When an additional gallium atom in the amorphous Ta₂O₅ matrix (averaged over the lowest-energy site in each cell) is calculated with HSE06 on r2SCAN geometries (remark: not checked against measurements; a learned potential made the glass; a charge between them is left out, as it didn't stay on the guest), the E(3+/+) - E_VBM is 3.62 eV.
We ran HSE06 on r2SCAN+rVV10 geometries on polar orthorhombic (Pca21) ZrO2 with Mg on 6.25% of the cation sites and Mo on 6.25% of the cation sites (stress-free, one quasi-random Zr28Mg2Mo2O64 cell, lowest unconstrained path found for polarization reversal in 32 formula units) (remark: the saddle is unconfirmed) and found that its computed band gap (at the transition state) is 3.4 eV.
We ran rev-vdW-DF2 on dissociation of adsorbed Al(CH₃)₂Cl₂ into adsorbed Al(CH₃)Cl₂ and CH₃ on the (101) surface of θ-CuAl₂, Al/Cu-terminated (remark: this method missed its lab check; DFT didn't follow the whole path) and found that its reaction barrier measured from the adsorbed reactant is 0.73 eV.
When the reaction MoH2Cp2* → MoHCp2* + H* on Si-terminated Mo5Si3(110) is calculated with harmonic transition-state theory on rev-vdW-DF2 (remark: this method missed its lab check on barriers), the log10 of the forward rate constant in s⁻¹ at 200 °C is 11.7, the log10 of the forward rate constant in s⁻¹ at 300 °C is 12.1, the log10 of the forward rate constant in s⁻¹ at 400 °C is 12.4, the log10 of the backward rate constant in site⁻¹ s⁻¹ at 300 °C and unit coverages is 4.8 and the base-10 logarithm of the reactive sticking coefficient at 300 °C is 0.0.